Within rSCAN, Cs2GeBr3Cl2I (Cm) (remark: doubtful: it includes the strain energy of another functional's geometry) is found to have an enthalpy of mixing ΔH_mix from the I4mm end members Cs2GeCl5I and Cs2GeBr5I of 3.125 meV/atom.